Calculations on a V_Hf^× center in HfS2Te (space group P21/m) (32-atom supercell) with GGA-PBE (remark: doubtful) yield a density of states N(E) averaged over approximately EF ± 0.4 eV of 0.246 states/eV per atom.
With LDA, we obtain for a Ni_Zn^× center in GeNi2Zn (space group Fm-3m) (supercell size: 32 atoms, reference: pure elements) (remark: doubtful: it includes the strain energy of another functional's geometry) an E_form of 0.11 eV.